{"formula": "orthorhombic MgCu2SiS4", "sg": "Pmn21, No. 31", "case": "(010)-plane biaxial strain: -3.6%, cell clamped out of plane", "xc": "DFT-PBEsol", "static dielectric constant": 8.9}